crystal	system	method	remark	result
W(110) with one threefold-site O atom per two top-layer W atoms (2×1 periodicity)	O atom (in O2Ru; bonded to Ru, and to 3 W of the surface) of reacted RuO4 (split into O2Ru (on W) and 2 × O (on W)), areal coverage of 0.88 per square nanometer	r2SCAN+rVV10	other products may be lower	d(O–Ru) 2.12 Å; shortest adsorbate–surface O–W distance 2.08 Å; maximum bond length r_max(O–W_surf) 2.15 Å; height relative to the topmost heavy atom of the surface before adsorption 0.2 Å
fully Cl-covered Si(111) (one terminal Cl per top Si)	O atom (in O2Ru; bonded to Ru, and to Si of the surface) of reacted RuO4 (split into ClO2Ru (with Cl from the slab, on Si) and 2 × O (on Si)), areal coverage of 0.87 per square nanometer	r2SCAN+rVV10	other products may be lower	d(O–Ru) 1.88 Å; length of the O-Si bond to the substrate 1.60 Å; height relative to the topmost heavy atom of the surface before adsorption -0.3 Å
dimerized (100) face of Si₀.₅Ge₀.₅, each dimer carrying OH on its silicon atom and H on its germanium atom, with the OH groups zigzagging from side to side along the row	O atom (in O3Ru; bonded to Ru, and to 2 Si of the surface) of reacted RuO4 (split into O2Ru (on Ge and Si), O (on Si) and O (on Ge and Si)), areal coverage of 0.82 per square nanometer	r2SCAN+rVV10	one random arrangement of the alloy; other products may be lower	d(O–Ru) 2.22 Å; shortest adsorbate–surface O–Si distance 1.69 Å; maximum bond length r_max(O–Si_surf) 1.71 Å; height relative to the topmost heavy atom of the surface before adsorption -1.5 Å